Formula, Symmetry, Case, Method, Remark, Result
monoclinic hafnia, "P2₁/c, #14", "As on the Hf site, spin state with total moment 1 μB for defect charge -4 and 0 μB for defect charge -5", HSE, it has rearranged away from the named sites; one charge is never the lowest (negative U); the host also self-traps holes; such values missed their lab check, emission width at 0 K (hole capture at charge -5) 0.45 eV
silicon, -, "substitutional Pd, spin state with total moment 0 μB for defect charge 0 and 1 μB for defect charge -1", HISS, the spin is unsure; such values missed their lab check, emission width at 0 K (electron capture at charge 0) 0.12 eV